According to r2SCAN+rVV10, a stack of MoSe2, WSe2 and WSe2 (bottom to top) in AbA CaC AcA stacking (sites lettered from the bottom, anions in capitals, strained to a common lattice) (remark: not checked against measurements) has a fraction of the CBM state localized on layer 2 from the bottom of 0.00 % and a fraction of the CBM state localized on layer 3 from the bottom of 0.00 %. At the r2SCAN+rVV10 level, a 3-layer MoS2 slab with the stacking sequence AbA BcB CbC (bottom-up stacking notation, uppercase anions) (remark: not checked against measurements) shows a fraction of the CBM state localized on layer 2 from the bottom of 0.00 % and a fraction of the CBM state localized on layer 3 from the bottom of 0.00 %. At the HSE06 on r2SCAN+rVV10 geometries level, a 3-layer stack of InSe in AbbA BaaB AbbA stacking (sites lettered from the bottom, anions in capitals) (remark: not checked against measurements) shows a fraction of the CBM state localized on layer 2 from the bottom of 41 % and a fraction of the CBM state localized on layer 3 from the bottom of 30 %. According to HSE06 on r2SCAN+rVV10 geometries, a 3-layer stack of GaSe in AbbA CaaC AbbA stacking (bottom-up stacking notation, uppercase anions) (remark: not checked against measurements) has a fraction of the CBM state localized on layer 2 from the bottom of 42 % and a fraction of the CBM state localized on layer 3 from the bottom of 29 %. According to r2SCAN+rVV10, a stack of WS2, MoS2 and WS2 (bottom to top) in AbA BcB CbC stacking (sites lettered from the bottom, anions in capitals, strained to a common lattice) (remark: not checked against measurements) has a fraction of the CBM state localized on layer 2 from the bottom of 100 % and a fraction of the CBM state localized on layer 3 from the bottom of 0.00 %. At the r2SCAN+rVV10 level, a stack of α-In2Se3 (fourfold side up), α-In2Se3 (fourfold side down) and α-In2Se3 (fourfold side down) (bottom to top) in AcBbA CbBaC AbBcA stacking (bottom-up stacking notation, uppercase anions) (remark: not checked against measurements; rough, as the gap is nearly or fully closed) shows a fraction of the CBM state localized on layer 2 from the bottom of 52 % and a fraction of the CBM state localized on layer 3 from the bottom of 5 %. At the rev-vdW-DF2 with spin-orbit coupling level, a stack of α-In2Se3-type In2S3 (fourfold side up), α-In2Se3-type In2S3 (fourfold side down) and α-In2Se3-type In2S3 (fourfold side down) (bottom to top) in AcBbA BaAcB AbBcA stacking (bottom-up stacking notation, uppercase anions) (remark: not checked against measurements; rough, as the gap is nearly or fully closed) shows a fraction of the CBM state localized on layer 2 from the bottom of 11 % and a fraction of the CBM state localized on layer 3 from the bottom of 80 %. At the HSE06 on r2SCAN+rVV10 geometries level, a stack of α-In2Se3-type Ga2Se3 (fourfold side down), α-In2Se3-type Ga2Se3 (fourfold side up) and α-In2Se3-type Ga2Se3 (fourfold side up) (bottom to top) in AbBcA BaCcB CbAaC stacking (bottom-up stacking notation, uppercase anions) (remark: not checked against measurements) shows a fraction of the CBM state localized on layer 2 from the bottom of 4 % and a fraction of the CBM state localized on layer 3 from the bottom of 96 %. According to HSE06 on r2SCAN+rVV10 geometries, a 3-layer stack of MoSi2N4 in AbBcBbA BcCaCcB AbBcBbA stacking (sites lettered from the bottom, anions in capitals) (remark: not checked against measurements) has a fraction of the CBM state localized on layer 2 from the bottom of 100 % and a fraction of the CBM state localized on layer 3 from the bottom of 0.00 %. At the HSE06 on r2SCAN+rVV10 geometries level, a 3-layer stack of WS2 in AbA BcB CbC stacking (sites lettered from the bottom, anions in capitals) (remark: not checked against measurements) shows a fraction of the CBM state localized on layer 2 from the bottom of 0.00 % and a fraction of the CBM state localized on layer 3 from the bottom of 0.00 %. According to r2SCAN+rVV10, a 3-layer MoSe2 nanosheet with AbA BaB AbA interlayer registry (bottom-up stacking notation, uppercase anions) (remark: not checked against measurements) has a fraction of the CBM state localized on layer 2 from the bottom of 50 % and a fraction of the CBM state localized on layer 3 from the bottom of 25 %. At the HSE06 on r2SCAN+rVV10 geometries level, a 3-layer stack of GaS in AbbA BaaB AbbA stacking (sites lettered from the bottom, anions in capitals) (remark: not checked against measurements) shows a fraction of the CBM state localized on layer 2 from the bottom of 52 % and a fraction of the CBM state localized on layer 3 from the bottom of 24 %. According to r2SCAN+rVV10, a 3-layer stack of BN in Ab Ba Ab stacking (sites lettered from the bottom, anions in capitals) (remark: not checked against measurements) has a fraction of the CBM state localized on layer 2 from the bottom of 54 % and a fraction of the CBM state localized on layer 3 from the bottom of 23 %.